First-principles data

When the (001) facet of FeB-type titanium monosilicide (9.9 Å film) is calculated with DFT-PBE, the electronic DOS in a window of about ±0.2 eV centered on the Fermi energy is 0.841 states/eV per atom.

When orthorhombic WMo2 in Fmmm is calculated with DFT-r2SCAN, the electronic DOS in a window of about ±0.2 eV centered on the Fermi energy is 0.529 states/eV per atom and the mean magnitude of the group velocity on the Fermi surface is 7.439 10⁵ m/s.